First-principles data

| compound | system | functional | remark | result |
|---|---|---|---|---|
| amorphous hydrogenated silicon nitride (SiN:H) with 20 atomic percent hydrogen (simulation cell Si44N62H26) | one CO molecule, diffusion bottleneck in a single cell, its center 1.47 Å from the closest atom of the guest-free glass, closest contact d(C–H) = 1.99 Å | r2SCAN on r2SCAN+rVV10 geometries | not checked against measurements; the glass is a bond-switching model; for the intact gas, which may also react with the glass; what the saddle joins is unconfirmed | energy barrier for permeation from the gas phase to the highest saddle point on the most favourable path through the glass 3.51 eV; bottleneck energy of the easiest diffusion path through the glass, relative to the most stable site 3.00 eV |
| a-SiO2 with OH:Si = 1:6 (Si36O75H6 cell) | one HCl molecule, bottleneck of one cell, ring = 7 Si + 7 O, d(bottleneck center–nearest atom) = 2 Å in the unperturbed host, guest–host d_min = 1.82 Å for H···O | PBE0-D3(BJ) on r2SCAN+rVV10 geometries | not checked against measurements; the glass is a bond-switching model; a lower path may be missing | energy barrier for permeation from the gas phase to the highest saddle point on the most favourable path through the glass 1.50 eV; bottleneck energy of the easiest diffusion path through the glass, relative to the most stable site 1.97 eV |
| a-SiO2 (normal density, bond-switching model) | one H2 molecule, diffusion bottleneck in a single cell, its center 2.53 Å from the closest atom of the guest-free glass, closest contact d(H–O) = 2.58 Å | r2SCAN on r2SCAN+rVV10 geometries | the same calculation in r2SCAN+rVV10 missed its lab check on average over such films; the glass is a bond-switching model | energy barrier for permeation from the gas phase to the highest saddle point on the most favourable path through the glass 0.14 eV; bottleneck energy of the easiest diffusion path through the glass, relative to the most stable site 0.18 eV |
| amorphous organosilicate dielectric (SiCOH) averaging 0.67 methyl groups per silicon atom (simulated as Si27C18O45H54) | one NH3 molecule, closest guest–host pair H···H at 2.11 Å, in one cell's bottleneck centred 1.9 Å from the nearest atom of the glass without the guest | rev-vdW-DF2 on r2SCAN+rVV10 geometries | not checked against measurements; the glass is a bond-switching model; what the saddle joins is unconfirmed; the barrier is only a lower bound for its path; a lower path may be missing | energy barrier for permeation from the gas phase to the highest saddle point on the most favourable path through the glass 0.05 eV; bottleneck energy of the easiest diffusion path through the glass, relative to the most stable site 0.38 eV |
| a-SiCN:H with 21 at.% H (modeled as Si46N32C26H28) | one Kr atom, bottleneck in one cell, ring of 11 Si + 5 C + 6 N, center 1.73 Å from the closest atom of the pristine glass, closest contact d(Kr–H) = 2.34 Å | r2SCAN+rVV10 | not checked against measurements; the glass is a bond-switching model | energy barrier for permeation from the gas phase to the highest saddle point on the most favourable path through the glass 1.13 eV; permeation-barrier zero-point correction ΔE_ZPE 0.01 eV |
| organosilicate glass (SiCOH) with one methyl group to three Si (modelled as Si30C10O55H30) | one triplet O2 molecule, at one cell's bottleneck, centred 1.77 Å from the nearest atom of the undisturbed glass, closest contact O to H 2.37 Å | PBE0-D3(BJ) on r2SCAN+rVV10 geometries | not checked against measurements; the glass is a bond-switching model; the search can miss sites where the gas takes an electron or reacts | energy barrier for permeation from the gas phase to the highest saddle point on the most favourable path through the glass 0.34 eV; bottleneck energy of the easiest diffusion path through the glass, relative to the most stable site 0.51 eV |
| amorphous Si4O5N2 | one triplet O2 molecule, at one cell's bottleneck, in a ring of 8 Si, 3 N and 5 O atoms, centred 1.96 Å from the nearest atom of the undisturbed glass, closest contact O to O 2.42 Å | r2SCAN on r2SCAN+rVV10 geometries | not checked against measurements; a learned potential made the glass; the search can miss sites where the gas takes an electron or reacts | energy barrier for permeation from the gas phase to the highest saddle point on the most favourable path through the glass 1.03 eV; bottleneck energy of the easiest diffusion path through the glass, relative to the most stable site 0.99 eV |
| hydrogenated amorphous carbon (a-C:H) with 36% H (modelled as C96H54) | one HCl molecule | r2SCAN on r2SCAN+rVV10 geometries | not checked against measurements; the glass is a bond-switching model; for the intact gas, which may also react with the glass; in some cells a lower path may be missing | median percolation barrier for permeation through 5 glass cells, each measured from the free gas 2.52 eV; median of ETS − E_min for diffusion over 5 cells (TS: highest point of the easiest path through the glass, min: lowest-energy site) 2.47 eV |
| a-SiOCN containing 11 at.% H (Si40O40N18C10H14 cell) | one CH4 molecule, passing through a ring of 7 Si, 2 N and 5 O at one periodic cell's bottleneck, centred 1.83 Å from the nearest atom of the undisturbed structure, closest contact 1.96 Å between H of the gas and O of the glass | rev-vdW-DF2 on r2SCAN+rVV10 geometries | not checked against measurements; the glass is a bond-switching model | energy barrier for permeation from the gas phase to the highest saddle point on the most favourable path through the glass 3.11 eV; bottleneck energy of the easiest diffusion path through the glass, relative to the most stable site 3.50 eV |
| amorphous Si40C44H60 (SiC:H, [H] = 42 at.%) | one Xe atom, diffusion bottleneck in a single cell, its center 1.04 Å from the closest atom of the guest-free glass, closest contact d(Xe–H) = 2.36 Å | rev-vdW-DF2 on r2SCAN+rVV10 geometries | not checked against measurements; the glass is a bond-switching model; the top is approximate, as no saddle converged | energy barrier for permeation from the gas phase to the highest saddle point on the most favourable path through the glass 4.19 eV; bottleneck energy of the easiest diffusion path through the glass, relative to the most stable site 3.51 eV |